Simulation summary

Compound; Case; Method; Remark; Result
H-terminated Ge(001)-(2×1) under +1.5% biaxial strain; reaction H* + H* → H2(g) (recombinative desorption) at the two atoms of one dimer (Ge-H and Ge-H), 2.64 nm² cell; r2SCAN+rVV10; -; "H-H distance at the transition state (a bond that the reaction forms) 0.94 Å; Ge-H distance at the transition state (a bond that the reaction breaks, shorter of two) 1.85 Å; Ge-H distance at the transition state (a bond that the reaction breaks, longer of two) 1.98 Å; lower bound on the transition state's imaginary frequency 798 cm-1"
ruthenium in place of an tantalum atom in amorphous Cu₅₀Ta₅₀; mean over sites; PBEsol on r2SCAN geometries; "the same calculation in r2SCAN missed its lab check; a learned potential made the glass; only 2 sites gave a value; sites were chosen for an easy hop of the host's atom"; activation energy of the vacancy hop relative to Ta's own (barrier difference less binding) 1.01 eV